{"compound": "B1 Fe1 Mn3 Y1", "space_group": "P6/mmm, No. 191", "method": "r2SCAN", "ρ [g/cm^3]": 6.16, "E_coh per atom [eV atom⁻¹]": 4.20, "density of states at the Fermi energy [per eV per atom]": 0.424}
{"compound": "Mg1 Sc1 Si1", "space_group": "Pnma, No. 62", "method": "PBE", "magnetic moment per atom [μB/atom]": 0.00}
{"compound": "CsYZnTe3", "space_group": "Cmcm", "method": "HSE06", "computed bandgap [eV]": 2.19}
{"compound": "Ca3 O6 W1", "space_group": "R-3, No. 148", "system": "element: Ca", "method": "r2SCAN+U", "computed bandgap of the Ca-filled structure [eV]": 1.93}
{"compound": "O6 Pb1 Po1 Ra2", "space_group": "C2/m, No. 12", "method": "HSE06", "magnetic moment per atom [μB/atom]": 0.00}
{"compound": "CsYZnSe3", "space_group": "Cmcm", "method": "r2SCAN", "elastic shear modulus [GPa]": 17, "elastic modulus (E) [GPa]": 41}
{"compound": "Ca4 O1 P1 Sb1", "space_group": "P4/nmm, No. 129", "method": "diffusion Monte Carlo on cohesion (with LDA's fixed nodes, against r2SCAN+rVV10)", "cohesive energy correction ΔE_coh from diffusion quantum Monte Carlo [eV atom⁻¹]": -0.39}
{"compound": "FeRh4Al3", "space_group": "Im-3m", "method": "PBE", "ρ [g/cm^3]": 8.43, "energy above the lowest-energy combination of other phases [meV atom⁻¹]": -17, "E_coh per atom [eV atom⁻¹]": 5.61, "density of states at the Fermi energy [per eV per atom]": 0.40}